* In<sub>2</sub>SSe (P3m1), 2D form, 3-layer slab: PET-MAD-S 1.6+D3(BJ) (machine-learned potential) cleavage energy E<sub>cl</sub> 0.30 J m⁻²